Calculated properties

compound & space group & method & remark & highest phonon wavenumber at q = 0 (without LO–TO splitting) [cm⁻¹] \\
\hline
HfWSi & Fmmm, no. 69 & PET-OMat-S (machine-learned potential) & without LO-TO splitting & 424 \\